Simulation summary

r2SCAN ΔSCF on r2SCAN+rVV10 geometries run on a-SiO2 with OH coverage of 4.1 nm⁻², C atom (in a molecule with no bond to the surface; bonded to 2 H, N and C; one of 2 alike) of intact adsorbed trimethyl(pyrrolidino)silane, surface concentration Γ = 0.69 nm⁻² (remark: its lab check passed, but had no case like this; one small patch, and a learned potential made the glass; the surface is metastable, as it has a lower form; at best metastable, as a reacted form is lower) finished: C 1s BE (vs. E_vac of the adsorbate-free surface, one-point calibration to experiment) = 291.07 eV
RPBE ΔSCF on r2SCAN+rVV10 geometries run on Mo(110) slab with a p(2×1) array of O adatoms in threefold-coordinated hollows (½ monolayer), C atom (in C3H9Si; bonded to 3 H and Si; one of 3 alike) of reacted SiMe3(OEt) (split into C3H9Si (on O) and C2H5O (on Mo)), surface concentration Γ = 0.89 nm⁻² (remark: its lab check passed, but had no case like this; other products may be lower) finished: C 1s core-electron binding energy (CEBE) from E_F on a scale anchored to one measured line = 284.23 eV